formula & space group & system & method & remark & smallest-magnitude principal value of the ¹⁷O hyperfine tensor [MHz] & ¹⁷O A-tensor eigenvalue of intermediate magnitude [MHz] & ¹⁷O A-tensor eigenvalue of largest magnitude [MHz] & A$_{iso}$^core(¹⁷O) [MHz] \\
\hline
θ-Al2O3 & C2/m & Mg on Al's site next to interstitial H, charge -1, spin 1/2, on the Al site with 6 O at a mean 1.93 Å, about C1 symmetry, nucleus: O with 3 Al at 1.76 to 1.82 Å, 2.52 Å from the atom with the most spin & HSE06 & this charge is never the stable one & -32.1 & -32.2 & -52.6 & 4.73 \\
monoclinic HfO$_{2}$ & - & complex of Li at an interstitial site and C on the O site, charge 0, spin 1/2, on the O site with 4 Hf at a mean 2.20 Å, about C1 symmetry, nucleus: O with 4 Hf at 2.12 to 2.28 Å, 2.72 Å from the atom with the most spin & HSE06 & - & -8.34 & -8.47 & -20.1 & 2.91 \\
HfZrO4 & Pc & Ga on Hf's site next to La on Zr's site, polar orthorhombic phase, Hf and Zr in alternate (001) planes, charge -1, spin 1/2, about C1 symmetry, nucleus: O with 1 Ga at 1.93 Å, 1 Zr at 2.10 Å, 1 O at 2.13 Å and 1 La at 2.43 Å, 2.13 Å from the atom with the most spin & HSE06 & this charge is never the stable one & 12.2 & 13.2 & -204 & 62.5 \\